1. Zr-Rh-Sn compound ZrRhSn (space group P6̄2c), (112̄2) facet, top layer Rh, then ZrRh: DFT (r2SCAN) work function φ 4.06 eV
2. BaRuRhGe2 (space group I-4m2), (101) surface, ending in half a plane of Ba over Ru: DFT (r2SCAN) work function φ 2.70 eV
3. La4As3 (space group I-43d), (100) surface, ending in 2 La over 2 As: r²SCAN+rVV10 work function φ 2.70 eV
4. Y5Ge2O12 (space group C2/m), (001) surface, ending in 2 O over Y: DFT (r2SCAN) work function φ 5.88 eV
5. U-Pt-Al compound UPtAl (space group P6̄2m), (101̄0) facet, top layer U, then Pt: DFT (r2SCAN) work function φ 2.99 eV
6. β-zirconium, (110) facet, top layer Zr, then Zr: DFT (r2SCAN) work function φ 4.23 eV; vs lab value: Zr (β (bcc), Im-3m): work function 4 eV (polycrystal)
7. niobium ruthenium phosphide NbRuP (space group Pnma), (210) facet, top layer P, then Nb: DFT (r2SCAN) work function φ 4.40 eV
8. cobalt zinc silicide Co₄ZnSi₃ (space group R3), (011̄2) facet, top layer Zn, then CoSi: DFT (r2SCAN) work function φ 4.61 eV
9. chromium niobium selenide CrNb₂Se₄ (space group C2/m), (100) facet, top layer half a plane of Cr, then Se: DFT (r2SCAN) work function φ 3.79 eV
10. thallium copper sulfide TlCu₆S₄ (space group I4/mmm), (103) facet, top layer S, then Cu: DFT (r2SCAN) work function φ 4.96 eV
11. hafnium iron silicide HfFeSi₂ (space group Immm), (011) facet, top layer half a plane of Hf, then Si: DFT (r2SCAN) work function φ 4.27 eV
12. Nb-Fe-Ru compound NbFe₄Ru (space group F4̄3m), (110) facet, top layer NbFe₂Ru, then 2 Fe: DFT (r2SCAN) work function φ 4.04 eV
13. shandite-type In₂Rh₃S₂, (011̄2) facet, top layer RhIn₂, then S: DFT (r2SCAN) work function φ 4.24 eV
14. calcium gallium oxide Ca₃GaO (space group Pm3̄m), (110) facet, top layer 1.5 Ca (out of 2 Ca), then CaGaO: DFT (r2SCAN) work function φ 3.00 eV
15. Ba-Ir-In compound BaIr₂In₉ (space group P6/mmm), (112̄0) facet, top layer half a plane of In, then 2 In and BaIr₂In₃: DFT (r2SCAN) work function φ 4.04 eV
16. titanium copper silicide TiCuSi (space group Pnma), (100) facet, top layer Ti, then Cu: DFT (r2SCAN) work function φ 2.85 eV